DFT results

When Ag2Fe2SeTe3 (C2) is calculated with AM05 (remark: not the ground state; doubtful: it includes the strain energy of another functional's geometry), the formation energy is 0.15 eV atom⁻¹.
We ran rVV10 on Zr3SSeTe4 (P3m1) and found that its formation energy is -1.06 eV atom⁻¹.
We ran rev-vdW-DF2 on PdSnS4 (C2/m) and found that its formation energy is -0.44 eV atom⁻¹.
We ran HSE06 on ScSbO4 (I4_1/a) and found that its formation energy is -2.31 eV atom⁻¹.
We ran TM on Li2TiO3 (Imm2) and found that its formation energy is -2.73 eV atom⁻¹. In experiments on Li2TiO3 (A), the formation enthalpy is -1670.7 kJ/mol (298 K).
We ran MS1 on MoIrZn (P4mm) and found that its formation energy is -0.20 eV atom⁻¹.
We ran vdW-DF3-opt2 on Sr2SnPbBr8 (C2/m) (remark: doubtful: it includes the strain energy of another functional's geometry) and found that its formation energy is -1.74 eV atom⁻¹.
When In2SnGeSe4 (P2/m) is calculated with LDA, the formation energy is -0.37 eV atom⁻¹.
We ran PBEsol on CdZnSSe (P-6m2) and found that its formation energy is -0.45 eV atom⁻¹.
We ran PBEsol on CsRb2AgF4 (Imm2) and found that its formation energy is -2.19 eV atom⁻¹.
We ran SevenNet-l3i5 (machine-learned potential) on MnCo4Tl2In (Pmmm) (remark: doubtful: it relaxed to a cell whose proportions differ from the given one's by over 8%) and found that its formation energy is 0.37 eV atom⁻¹.
When MgCd2ZnTe4 (R3m) is calculated with AM05, the formation energy is -0.49 eV atom⁻¹.
When VRu2Si (P4/mmm) is calculated with PBEsol, the formation energy is -0.54 eV atom⁻¹.
We ran PET-OMAD-S (machine-learned potential) on Ta2NbW5 (Pmm2) and found that its formation energy is 0.07 eV atom⁻¹.
When Ti2Ge (P4/nmm) is calculated with HSE06, the formation energy is -0.63 eV atom⁻¹.
We ran optB88-vdW on RuRhInSn (F-43m) and found that its formation energy is -0.03 eV atom⁻¹.
We ran SCAN on Zr2Te (P-3m1) (remark: doubtful: it includes the strain energy of another functional's geometry) and found that its formation energy is -0.51 eV atom⁻¹.
When MgCdZn2S4 (P-42m) is calculated with PBEsol, the formation energy is -0.92 eV atom⁻¹.
We ran LDA on LiCd2GaSe4 (I-4) (remark: doubtful: it includes the strain energy of another functional's geometry) and found that its formation energy is -0.70 eV atom⁻¹.
We ran r²SCAN on Mg2Cd3S4Se (Imm2) and found that its formation energy is -1.13 eV atom⁻¹.
We ran PBEsol on KGaF4 (P4/mmm) and found that its formation energy is -2.70 eV atom⁻¹.
We ran LDA on PbB2SnO6 (R-3) (remark: doubtful: it includes the strain energy of another functional's geometry) and found that its formation energy is -2.30 eV atom⁻¹.
When CdZr3N (Pmmm) is calculated with PBEsol, the formation energy is -0.89 eV atom⁻¹.
We ran PBEsol on Sc3Ru2Ir (P4/mmm) and found that its formation energy is -0.68 eV atom⁻¹.
We ran HSE06 on NbSi2C3 (Imm2) and found that its formation energy is 0.09 eV atom⁻¹.
When CoRh3Fe2Ga2 (Fmmm) is calculated with PBEsol, the formation energy is -0.31 eV atom⁻¹.
When Nb4Rh4SbP3 (P-43m) is calculated with r²SCAN, the formation energy is -0.48 eV atom⁻¹.
We ran PET-MAD-S 1.6 (machine-learned potential) on GaB4N4Sb (Imm2) (remark: doubtful: it relaxed to a cell whose proportions differ from the given one's by over 8%) and found that its formation energy is -0.26 eV atom⁻¹.
We ran LDA on Mg2Cd3HgS6 (P3m1) and found that its formation energy is -0.86 eV atom⁻¹.
When MgTaSb (P4/nmm) is calculated with r²SCAN, the formation energy is -0.21 eV atom⁻¹.
When In4GaP4As (Imm2) is calculated with r2SCAN+SOC, the formation energy is -0.39 eV atom⁻¹.
When Mg2InRu3Ir3Sn3 (Imm2) is calculated with r²SCAN, the formation energy is -0.27 eV atom⁻¹.